First-principles data

HgGaAlSe4 (No. 82) by r²SCAN+rVV10 -> mean Bader effective charge Q_B of Hg 0.43 e, mean Bader effective charge Q_B of Ga 1.08 e, mean Bader effective charge Q_B of Al 2.21 e, mean Bader effective charge Q_B of Se -0.93 e
Zr2AsTe2 (No. 166) by r²SCAN+rVV10 -> mean Bader effective charge Q_B of Zr 1.68 e, mean Bader effective charge Q_B of As -1.72 e, mean Bader effective charge Q_B of Te -0.83 e